Computed values

At the r2SCAN level, B substituting for Si in GeSiO4 (Cmmm) (1 in 8) shows a lattice parameter a of 6.069 Å, a lattice parameter b of 6.139 Å, a c of 2.768 Å, an average of the 6 shortest interatomic distances from the doping site of 1.965 Å and a volume change per atom of 0.781 %.

According to PBE, the (100) surface of In3P2Sb (I-4m2) (4.3 Å film) has a VBM depth below vacuum of 4.77 eV.

According to PBEsol, Li₂ScBiS₄ (C2/m) has a volume of 19.1 Å³/atom.

According to PBE, a (010) film of FeSb2 (about 10 Å thick, with As for the outermost Sb) has a magnetic moment per atom of 0.49 μB per atom.